DFT results

r2SCAN+rVV10 run on Sc2SeTe2 in R3m, -1.2% biaxial strain in the (0001) plane finished: out-of-plane strain normal to (0001) = 0.691 %
Tersoff (force field) run on silica (SiO2) in No. 1, uniaxial strain ε = +2% along [100] finished: E(ε) − E(0) = 1.691 meV atom⁻¹, uniaxial stress (+ tensile, − compressive) = 1.500 GPa
EAM (force field) run on MgTaCo2 in No. 225 finished: wavenumber of the lowest-lying optical phonon at the Brillouin zone centre (negative if imaginary) = 161.8 cm-1
DFT-r2SCAN run on MnCo3Pt2Ni2 in P-4m2, at 12 GPa finished: atomic volume = 12 Å3/atom
PBEsol+DMFT run on Z phase (NbCrN) finished: computed energy band gap = 0.0 eV
r2SCANh run on Hf2SnS4Se2 in P3m1, -0.75% biaxial strain in the (0001) plane finished: strong-absorption onset (α = 10 μm⁻¹) = 2.619 eV, optical reflectivity at a wavelength of 589 nm = 27.54 %, index of refraction at 589 nm = 3.209, extinction coefficient at 589 nm = 0.009, index of refraction at 193 nm = 2.589, extinction coefficient at 193 nm = 1.722
r2SCAN+rVV10 run on TiNi5Cu2 in No. 139, ε_biax = +1.6% in the (001) plane finished: atomic volume = 11 Å3/atom
TPSS run on Al5NAs2Sb2 in No. 8 finished: DOS within ~0.2 eV of E_F = 0.077 states/eV per atom
PET-MAD-S 1.6 (machine-learned potential) run on ordered KAl0.5In0.5Sb in No. 8 finished: enthalpy of formation = -0.5 eV per atom
DFT-r2SCAN run on Ti4O5 in No. 87, uniaxial strain ε = +1% along [001] finished: atomic volume = 10 Å3/atom
DFT (LDA) run on CrSb2Se6 in No. 146 finished: DOS within ~0.2 eV of E_F = 0.330 states/eV per atom, spin polarization P close to the Fermi level = -9.67 %, largest local spin magnetic moment μ_spin = 2.678 Bohr magnetons
DFT-PBEsol run on HfTiMoPd in No. 99, ε_biax = +3.6% in the (001) plane finished: atomic volume = 17 Å3/atom
PET-OMat-S (machine-learned potential) run on PdAu2In6 in No. 12, C2/m-ordered finished: bulk elastic modulus = 58 GPa
optB88-vdW run on Hf3Ru3GeSi2 in No. 189 finished: DOS within ~0.2 eV of E_F = 0.427 states/eV per atom
N12 run on Na2Sc2SbCl5 in I4/mmm, at 1 GPa finished: computed energy band gap = 0.0 eV
DFT-HSE06 run on Ga3In3P2Sb4 in No. 8 (remark: doubtful: it includes the strain energy of another functional's geometry) finished: enthalpy of formation = -0.2 eV per atom
HSE06+D3(BJ) run on ordered Ga0.625Al0.375Te0.375Se0.625 in No. 156, sheared by +2.4% between the [11-20] and [1-100] axes finished: computed energy band gap = 1.1 eV
r2SCAN+SOC run on V4C3 in No. 166 finished: atomic volume = 10 Å3/atom
DFT (LDA) run on Ag3BiSe4 in No. 7 (remark: doubtful: it includes the strain energy of another functional's geometry) finished: enthalpy of formation = 0.1 eV per atom
SevenNet-l3i5+D3(BJ) (machine-learned potential) run on K2Ag2TiSe4 in No. 21 finished: polycrystalline shear modulus in the Voigt-Reuss-Hill approximation = 8.24 GPa, Hill-averaged Young's modulus = 22.36 GPa, polycrystalline Poisson's ratio ν (Hill average) = 0.357, longitudinal wave velocity of the polycrystalline aggregate = 2.847 km s⁻¹, shear sound speed (polycrystalline) = 1.341 km s⁻¹, Debye temperature (elastic) = 150.7 K
DFT-PBEsol run on ordered RbI1.5Br0.5 in No. 12, lattice parameters set to K2I3Br values finished: mean NN distance = 3.085 Å, mean distance between the rubidium site and the 6 closest atoms = 3.530 Å
DFT-PBEsol run on ordered Cd0.75Hg0.25Se0.25Te0.75 in No. 156 (remark: without LO-TO splitting) finished: highest optical phonon frequency at Γ = 180 cm-1
DFT-r2SCAN run on Ti4VGe3 in No. 140, uniaxial strain ε = -1.2% along [110] finished: DOS within ~0.4 eV of E_F = 0.772 states/eV per atom, E(ε) − E(0) = 2.207 meV atom⁻¹, uniaxial stress (+ tensile, − compressive) = -3.660 GPa
AM05 run on YTaGa in No. 129 finished: enthalpy of formation = -0.4 eV per atom